We ran r²SCAN+rVV10 on the GaRh2Sr2(20-1) surface (space group C2/c, #15) and found that its surface energy is 1.04 J/m².

When the (100) surface of BaAs2P (space group C2/m) is calculated with DFT-r2SCAN, the surface energy is 0.52 J/m².